Simulation summary

Ga4Se3S2 in C2/m / DFT-PBEsol / θ_D from elastic constants 304.7 K